Simulation summary

the reaction Al(C$_{2}$H$_{5}$)$_{3}$* → Al(C$_{2}$H$_{5}$)$_{2}$* + C$_{2}$H$_{5}$* on Al/Co-terminated CoAl(110) precovered with 2.2 CH$_{2}$CHCH$_{2}$ per nm² (in-plane cell area 0.91 nm²) was studied in rev-vdW-DF2 (remark: this method missed its lab check on clean surfaces' barriers; an adsorbed state may be short-lived; no saddle, as the path falls straight to the products), where its activation energy along the proposed path, from the adsorbed reactant equals 0.11 eV.